First-principles data

According to DFT (r2SCAN), CoNiBe2 (space group P4/mmm) has a ρph(300 K) along the best-conducting direction (r2SCAN) of 4.51 uOhm cm.
At the DFT (r2SCAN) level, CdZnSb3As (space group P41) shows a net magnetic moment μ of 0.00 μ_B/atom.